DFT results

Task: estimate the r²SCAN result for the H-La pair (H_i–La_Al) in α-alumina (charge +1, C1 symmetry, local vibrational mode: the 2nd highest of 2, a bend or wag of H across its bond to O).
Answer: harmonic frequency 1216 cm-1

Task: estimate the RPBE at r²SCAN's lattice result for the N-As pair (N_i–As_Si) in silicon (Si) (charge 0, Cs symmetry, local vibrational mode: the 3rd highest of 3).
Answer: ω_harm (64-site cell, 1 k-point) 559 cm-1

Q: What does r²SCAN+rVV10 give for the band of the O-H stretch of hydrogen-bonded OH bonded to Hf and Si (one mode per cell) at the reacting site after the step O-H* + HfBr4 → O-HfBr3* + HBr on (101) surface of α-cristobalite SiO2 with 4.9 Q³ silanols/nm² (1.6 nm² per periodic cell) (remark: such values missed their lab check in r2SCAN+rVV10; the product may have lower forms)?
A: The harmonic vibrational frequency is 3511 cm-1 and the harmonic frequency of the deuterated isotopologue (D replacing H) is 2557 cm-1.

Task: estimate the ωB97X-D3(BJ) result for gaseous AsBr2 (name: arsenic dibromide).
Answer: vibrational wavenumber in the harmonic approximation (mode 1 out of 3, lowest first) 111 cm-1, vibrational wavenumber in the harmonic approximation (mode 2 out of 3, lowest first) 315 cm-1 and vibrational wavenumber in the harmonic approximation (mode 3 out of 3, lowest first) 322 cm-1

Task: estimate the PBEsol at r²SCAN's lattice result for the Si-In pair (SiHf–InHf) in baddeleyite-type hafnium oxide (charge -1, C1 symmetry, local vibrational mode: the 2nd highest of 2, mainly a stretch of O-Si) (remark: its lab check passed, but had no case like this; may lie within the host's longitudinal optical band).
Answer: harmonic frequency 831 cm-1

Task: estimate the ωB97X-D3(BJ) result for gaseous NiHCl⁺ (doublet, rearranged, cation of: chlorohydridonickel).
Answer: vibrational wavenumber in the harmonic approximation (mode 1 out of 3, lowest first) 219 cm-1, vibrational wavenumber in the harmonic approximation (mode 2 out of 3, lowest first) 552 cm-1 and vibrational wavenumber in the harmonic approximation (mode 3 out of 3, lowest first) 2921 cm-1

Q: What does PBEsol at r²SCAN's lattice give for the H-vacancy pair (H_i–v_Si) in 4H-silicon carbide (P6_3mc) (4H polytype, charge -3, Cs symmetry, local vibrational mode: the highest of 3 found about its light atoms, mainly a stretch of C-H) (remark: further local modes may be missing)?
A: The harmonic frequency is 2789 cm-1.

Task: estimate the r²SCAN result for Ge on Ga's site next to Li on Ga's site in wurtzite GaN (P63mc) (charge -1, Cs symmetry, local vibrational mode: the 6th highest of 8, in a phonon gap) (remark: its lab check passed, but had no case like this).
Answer: harmonic frequency 425 cm-1 and harmonic mode frequency ω (defect Li as ⁶Li instead of ⁷Li) 434 cm-1

Task: estimate the PBEsol result for the band of the symmetric N-H stretch of weakly hydrogen-bonded NH2 bonded to Hf and Si (one mode per cell) at the reacting site after the step N-HfCl3* + NH3 → N-HfCl2(NH2)* + HCl (earlier: HfCl4 binds at N-H and loses Cl as HCl) on (0001)-oriented β-Si3N4 with 6.0 NH2 and 6.0 NH surface species per nm² (1.5 nm² per periodic cell) (remark: such values missed their lab check in r2SCAN+rVV10; the product may have lower forms).
Answer: harmonic vibrational frequency 3379 cm-1

Task: estimate the PBEsol result for the band of the rock of CH3 bonded to N (mixed with the rock of CH3 bonded to C; the highest in wavenumber of 3 such; 3 modes per cell) at the reacting site after the step N-H* + Hf(NEtMe)4 → N-Hf(NEtMe)3* + HNEtMe on AlN(10-10) passivated with one NH2 group on every outermost Al and one H atom on every outermost N (0.9 nm² per periodic cell) (remark: the product may have lower forms).
Answer: intensity-weighted band center in the harmonic approximation 1197 cm-1

Task: estimate the HSE06 at r²SCAN's lattice result for the H-vacancy pair (H_i–v_Sn) in tetragonal rutile tin dioxide (charge -3, C1 but nearly Cs symmetry, local vibrational mode: the 3rd highest of 3 found about its light atoms, mostly of atoms other than the defect's H, in a phonon gap) (remark: its lab check passed, but had no case like this; further local modes may be missing).
Answer: harmonic frequency 415 cm-1

Task: estimate the PBEsol result for the band of the antisymmetric Si-H stretch of SiH3 bonded to Si (one mode per cell) at the reacting site after the step SiH4(g) → SiH3* + H* (at the two atoms of one dimer (bare Si and bare Si)) on clean Si0.5Ge0.5(001)-2×1 (2.5 nm² per periodic cell) (remark: the product may have lower forms).
Answer: harmonic vibrational frequency 2150 cm-1

Task: estimate the r²SCAN+rVV10 result for a gain peak (mostly the rock of CH3 bonded to N; the 3rd highest in wavenumber of 3 such) in the infrared difference spectrum (after less before, reacting groups only, field normal to the surface, 20 cm-1 line width) of the step Ge-H* + Hf(NMe2)4 → Ge-Hf(NMe2)3* + HNMe2 on H-saturated Ge(100)-2×1 (two H per dimer, one on each Ge) (1.3 nm² per periodic cell) (remark: the product may have lower forms).
Answer: harmonic vibrational frequency 1080 cm-1

Task: estimate the r²SCAN result for the H-Ta pair (H_i–Ta_Zr) in monoclinic zirconia (charge 0, C1 symmetry, local vibrational mode: the 2nd highest of 3).
Answer: harmonic frequency 1257 cm-1 and ω_harm (defect H → D) 915 cm-1